Computed values

Bi2Sr3 [R-3c] by r²SCAN => unit-cell parameter a 8.566 Å, length of lattice vector c 21.90 Å